Computed values

formula & space group & method & remark & lowest optical phonon frequency at Γ (imaginary shown as negative) [1/cm] \\
\hline
MgBiS2Br & C2/m & PET-OMat-S (machine-learned potential) & - & 33.98 \\
Sc3Rh2PdGa3 & P-62m & DFT-PBEsol & - & 88.62 \\
CaNbB4 & P6/mmm & SevenNet-l3i5 (machine-learned potential) & - & 178.6 \\
FeCo6Ni5 & Immm & DFT-r2SCAN & - & 138.5 \\
GaNbO4 & Pnc2 & DFT-PBEsol & - & 120.0 \\
YCo4Sn2Ge4 & I-42m & DFT-PBEsol & - & 65.71 \\
CuAsF5 & C2/c & SevenNet-0+D3(BJ) (machine-learned potential) & not the ground state & 46.50 \\
CoCuAl3 & R3m & EAM (force field) & - & 76.49 \\
Hf2VC3 & I4/mmm & DFT-PBEsol & - & 133.7 \\
Pb3SnSSe3 & Cm & DFT-PBEsol & doubtful: it relaxed to a cell whose proportions differ from the given one's by over 8% & 40.70 \\
Sr2InReO6 & P21/c & MACE-MPA-0 (machine-learned potential) & - & 74.92 \\
V4NiGa & Cmmm & SevenNet-0 (machine-learned potential) & - & 49.88 \\